{"formula": "Ba2MgSi2O7", "sg": "P-421m", "xc": "Boltzmann equation in r2SCAN", "relative coherence contribution to the lattice thermal conductivity at 300 K (BTE, r2SCAN) [%]": 10.86, "lattice thermal conductivity anisotropy ratio κ_max/κ_min at 300 K (BTE, r2SCAN)": 1.52, "lowest principal lattice thermal conductivity at 300 K from the phonon Boltzmann equation with r2SCAN force constants [W/m-K]": 2.69, "mean relative phonon linewidth at 300 K (r2SCAN) [%]": 2.0, "BTE-calculated mean phonon thermal conductivity κph at 300 K using the r²SCAN functional [W/m-K]": 3.63}
{"formula": "tetragonal lithium strontium orthosilicate", "sg": "I-42m", "xc": "Boltzmann equation in r2SCAN", "relative coherence contribution to the lattice thermal conductivity at 300 K (BTE, r2SCAN) [%]": 5.19, "lattice thermal conductivity anisotropy ratio κ_max/κ_min at 300 K (BTE, r2SCAN)": 1.29, "κ_lat along the lowest-conductivity axis (T = 300 K, r²SCAN) [W/m-K]": 4.35, "average frequency-normalised phonon linewidth at 300 K (Boltzmann transport, r2SCAN) [%]": 2.31, "BTE-calculated mean phonon thermal conductivity κph at 300 K using the r²SCAN functional [W/m-K]": 5.19}
{"formula": "orthorhombic gadolinium tritelluride", "sg": "Cmcm", "xc": "Boltzmann equation in r2SCAN+rVV10", "relative coherence contribution to the lattice thermal conductivity at 300 K (BTE, r2SCAN) [%]": 3.99, "average frequency-normalised phonon linewidth at 300 K (Boltzmann transport, r2SCAN) [%]": 1.18}
{"formula": "Cu6TaNbTe8", "sg": "P-4m2", "xc": "Boltzmann equation in r2SCAN+rVV10", "relative coherence contribution to the lattice thermal conductivity at 300 K (BTE, r2SCAN) [%]": 1.10, "r2SCAN+rVV10 anisotropy ratio (max/min) of the lattice thermal conductivity at 300 K": 1.01, "lattice thermal conductivity along the least conductive direction at 300 K (dispersion-corrected r2SCAN) [W/m-K]": 4.97, "r2SCAN+vdW average phonon linewidth-to-frequency ratio at 300 K [%]": 1.1, "BTE-calculated mean phonon thermal conductivity κph at 300 K using the r²SCAN functional [W/m-K]": 4.99}
{"formula": "tetragonal Ga4SnSb2Se", "sg": "I-42m", "xc": "Boltzmann equation in r2SCAN", "relative coherence contribution to the lattice thermal conductivity at 300 K (BTE, r2SCAN) [%]": 0.92, "lattice thermal conductivity anisotropy ratio κ_max/κ_min at 300 K (BTE, r2SCAN)": 1.19, "lowest principal lattice thermal conductivity at 300 K from the phonon Boltzmann equation with r2SCAN force constants [W/m-K]": 8.71, "average frequency-normalised phonon linewidth at 300 K (Boltzmann transport, r2SCAN) [%]": 0.78, "average lattice thermal conductivity at 300 K (r2SCAN) [W/m-K]": 9.8}
{"formula": "monoclinic Ba3Al3N5 (barium aluminum nitride)", "sg": "C2/c", "xc": "Boltzmann equation in r2SCAN", "relative coherence contribution to the lattice thermal conductivity at 300 K (BTE, r2SCAN) [%]": 21.72, "mean relative phonon linewidth at 300 K (r2SCAN) [%]": 1.7}
{"formula": "orthorhombic Na3TlO2 (sodium thallium oxide)", "sg": "Pnma", "xc": "Boltzmann equation in r2SCAN", "relative coherence contribution to the lattice thermal conductivity at 300 K (BTE, r2SCAN) [%]": 9.02, "maximum-to-minimum directional phonon thermal conductivity ratio at 300 K from the r²SCAN functional": 1.3, "κ_lat along the lowest-conductivity axis (T = 300 K, r²SCAN) [W/m-K]": 2.68, "mean relative phonon linewidth at 300 K (r2SCAN) [%]": 2.7, "BTE-calculated mean phonon thermal conductivity κph at 300 K using the r²SCAN functional [W/m-K]": 2.99}
{"formula": "cubic tricalcium diantimonide", "sg": "Ia-3", "xc": "Boltzmann equation in r2SCAN", "relative coherence contribution to the lattice thermal conductivity at 300 K (BTE, r2SCAN) [%]": 9.71, "lattice thermal conductivity anisotropy ratio κ_max/κ_min at 300 K (BTE, r2SCAN)": 1.00, "lowest principal lattice thermal conductivity at 300 K from the phonon Boltzmann equation with r2SCAN force constants [W/m-K]": 2.34, "average frequency-normalised phonon linewidth at 300 K (Boltzmann transport, r2SCAN) [%]": 1.15, "BTE-calculated mean phonon thermal conductivity κph at 300 K using the r²SCAN functional [W/m-K]": 2.34, "mean phonon thermal conductivity κph at 300 K and 20 nm grain size calculated with the r2SCAN functional [W/m-K]": 0.823}
{"formula": "tetragonal Zn2GeSiP4", "sg": "I-4", "xc": "Boltzmann equation in r2SCAN", "relative coherence contribution to the lattice thermal conductivity at 300 K (BTE, r2SCAN) [%]": 0.29, "lattice thermal conductivity anisotropy ratio κ_max/κ_min at 300 K (BTE, r2SCAN)": 1.03, "lowest principal lattice thermal conductivity at 300 K from the phonon Boltzmann equation with r2SCAN force constants [W/m-K]": 30.01, "average frequency-normalised phonon linewidth at 300 K (Boltzmann transport, r2SCAN) [%]": 0.75, "average lattice thermal conductivity at 300 K (r2SCAN) [W/m-K]": 30.7}
{"formula": "orthorhombic Rb2SiP2", "sg": "Ibam", "xc": "Boltzmann equation in r2SCAN+rVV10", "relative coherence contribution to the lattice thermal conductivity at 300 K (BTE, r2SCAN) [%]": 4.05, "lattice thermal conductivity anisotropy ratio κ_max/κ_min at 300 K (BTE, r2SCAN)": 5.09, "lowest principal lattice thermal conductivity at 300 K from the phonon Boltzmann equation with r2SCAN force constants [W/m-K]": 0.96, "average frequency-normalised phonon linewidth at 300 K (Boltzmann transport, r2SCAN) [%]": 2.38, "direction-averaged lattice thermal conductivity κL at 300 K from dispersion-corrected r2SCAN [W/m-K]": 2.38}
{"formula": "orthorhombic zinc silicon nitride", "sg": "Pna2_1", "xc": "Boltzmann equation in r2SCAN", "relative coherence contribution to the lattice thermal conductivity at 300 K (BTE, r2SCAN) [%]": 0.00, "lattice thermal conductivity anisotropy ratio κ_max/κ_min at 300 K (BTE, r2SCAN)": 1.19, "κ_lat along the lowest-conductivity axis (T = 300 K, r²SCAN) [W/m-K]": 50.7, "average frequency-normalised phonon linewidth at 300 K (Boltzmann transport, r2SCAN) [%]": 0.80, "BTE-calculated mean phonon thermal conductivity κph at 300 K using the r²SCAN functional [W/m-K]": 54.38}
{"formula": "orthorhombic MgZn2Te3 (magnesium zinc telluride)", "sg": "Imm2", "xc": "Boltzmann equation in r2SCAN+rVV10", "relative coherence contribution to the lattice thermal conductivity at 300 K (BTE, r2SCAN) [%]": 0.65, "lattice thermal conductivity anisotropy ratio κ_max/κ_min at 300 K (BTE, r2SCAN)": 1.11, "lowest principal lattice thermal conductivity at 300 K from the phonon Boltzmann equation with r2SCAN force constants [W/m-K]": 12.90, "average frequency-normalised phonon linewidth at 300 K (Boltzmann transport, r2SCAN) [%]": 1.06, "direction-averaged lattice thermal conductivity κL at 300 K from dispersion-corrected r2SCAN [W/m-K]": 13.4}